Calculated properties

Within r2SCAN+rVV10, a free-standing (001) film of 6 cation layers cut from polar orthorhombic (Pca21) Hf0.5Zr0.5O2 (polar axis c, Hf and Zr in alternate planes, in-plane lattice relaxed, with areas as cut, with 1 × (OH⁻ added on the positive face and H⁺ added on the negative face) per 26 Å² cell) (remark: not checked against measurements; sensitive to the arrangement of H; the k-mesh can miss a band edge) is found to have an EA (bulk band edge, positive polar face) of 2.23 eV and a bulk-referenced electron affinity (negative polarization face) of 2.03 eV.

a free-standing cubic (P-43m) ZrO2(111) slab with 5 cation layers (in-plane lattice relaxed, with areas as cut, bare, held to its symmetry) was studied in one-shot HSE06 on r2SCAN+rVV10 orbitals and geometries (remark: not checked against measurements; keeps its phase only while its symmetry is held; the k-mesh can miss a band edge), where its EA (bulk band edge, higher-vacuum-level surface) equals 2.64 eV and its electron affinity from the bulk CBM at the surface with the lower vacuum level equals 2.54 eV.

an M-phase (P21/c) HfO2 (-111) film with 5 layers of metal ions and vacuum on both sides (with 3 H2O taken up on each face per 44 Å² cell) was studied in one-shot HSE06 on r2SCAN+rVV10 orbitals and geometries (remark: not checked against measurements; sensitive to the arrangement of H; the k-mesh can miss a band edge), where its depth of the bulk conduction band minimum below the mean vacuum level of the two faces equals 1.07 eV.